Simulation summary

At the CCSD(T)//PBE0-D3(BJ) level, the gas-phase reaction AlCl2Br → AlClBr + Cl (remark: not checked against measurements) shows a reaction enthalpy for bond cleavage at 298 K of 476.3 kJ/mol.
At the transition-state theory on ωB97M-V//r²SCAN+rVV10 level, the reaction O-H* + EtI → O-C2H5* + HI (EtI = iodoethane) on amorphous Al2O3 with 7.2 OH per nm² (1.11 nm² cell, gas at 10 Pa) (remark: r2SCAN+rVV10 missed its lab check on sticking probabilities; one patch of a glass that a learned potential made; other bonds change too; the slab has a lower form) shows a log10 of the site-normalised net rate (s⁻¹) at 150 °C, parallel reactions not considered of -3.4, a log10 of the site-normalised net rate (s⁻¹) at 250 °C, parallel reactions not considered of -2.8, a log10 of the site-normalised net rate (s⁻¹) at 350 °C, parallel reactions not considered of -2.4 and a log10 of the site-normalised net rate (s⁻¹) at 450 °C, parallel reactions not considered of -2.1.
At the r²SCAN+rVV10 level, wurtzite Al0.67Sc0.33N alloyed with La at 8.33% of the cation sites ((0001)-oriented film at +2% biaxial strain, single Al28Sc16La4N48 special quasirandom structure) shows a volume per cation of 24.85 Å^3, a c-to-a ratio of 1.465, a mean dimensionless internal parameter, u of 0.4077 and an average in-plane stress (positive = tensile, negative = compressive) of 4.6 GPa.
At the CCSD(T)//ωB97X-D3(BJ) level, gaseous RuI(CO)3 (name: tricarbonyliodoruthenium) (remark: not checked against measurements) shows a first vertical ionization energy of 8.45 eV, an adiabatic ionization energy (AIE) of 7.79 eV and an adiabatic electron affinity Eea of 3.01 eV.